{"formula": "a free-standing (100) film of 6 cation layers cut from monoclinic (P21/c) Hf0.5Zr0.5O2", "case": "Hf and Zr in alternate planes, with 1 × (O replaced by NH) on each face per 27 Å² cell", "xc": "LDA on r2SCAN+rVV10 geometries", "remark": "not checked against measurements; sensitive to the arrangement of H", "magnitude of the difference between its faces' vacuum levels [eV]": 0.02}
{"formula": "slab model of the monoclinic HfO2 (-101) surface (P21/c, free-standing, 8 cation layers)", "case": "HF adsorbed on both faces, 3 per 35 Å² on each", "xc": "r2SCAN+rVV10", "remark": "not checked against measurements; sensitive to the arrangement of H", "magnitude of the difference between its faces' vacuum levels [eV]": 0.00, "change in ionisation energy from the bare film (from the bulk band edge, mean of both faces) [eV]": 0.97}
{"formula": "slab model of the monoclinic ZrO2 (-101) surface (P21/c, free-standing, 8 cation layers)", "case": "NH3 adsorbed on both faces, 1 per 35 Å² on each", "xc": "r2SCAN on r2SCAN+rVV10 geometries", "remark": "not checked against measurements; sensitive to the arrangement of H", "magnitude of the difference between its faces' vacuum levels [eV]": 0.01}